DFT results

crystal, symmetry, case, method, remark, substitution energy [eV]
AlAgO2, P63/mmc, "F_O, substitution level 1/16", GGA-PBEsol, -, 0.8
Cu2InGaO4, P-3m1, "Hg substituting for Ga, 1 in 4", GGA-PBE, -, 4.1
fluorite-type CoSi2, Fm-3m, "Bi_Si, substitution level 1/16", GGA-PBE, doubtful: it includes the strain energy of another functional's geometry, 3.6
AgAuSb, P4/nmm, "Ni_Ag, substitution level 1/8", DFT-LDA, doubtful: it includes the strain energy of another functional's geometry, 0.3
Cu3AsSe4, I-42m, "Sb_As, substitution level 1/4", MACE-MPA-0 (machine-learned potential), -, -0.2
GaCaN, P4/nmm, "Hf_Ca, substitution level 1/8", DFT-LDA, doubtful: it includes the strain energy of another functional's geometry, -2.0
SnSiGe2, P-4m2, "P_Ge, substitution level 1/16", r²SCAN+SOC, doubtful: it includes the strain energy of another functional's geometry, 0.4
Al6Te2SSe3, -, "Sb_Se (site 2 of 2) in a sheet, substitution level 1/9", GGA-PBEsol, -, 2.4
InN, F-43m, "C_N, substitution level 1/16", GGA-PBE, -, 2.8
GaInAsSb, R3m, "Mg_In, substitution level 1/7", GGA-PBE, doubtful, -0.2
GeSi3, P-4m2, "Ga substituting for Ge, 1 in 8", GGA-PBEsol, doubtful, 0.5
Ge2SSe, Pmn21, "Al_Ge (next to 3 S), substitution level 1/16", MACE-MPA-0 (machine-learned potential), doubtful: it includes the strain energy of another functional's geometry, -0.4